Calculated properties

NiCoAs<sub>2</sub>(11-20) in P-3m1 (9.0 Å film) was studied in SevenNet-l3i5 (machine-learned potential), where its surface energy equals 0.99 J/m2.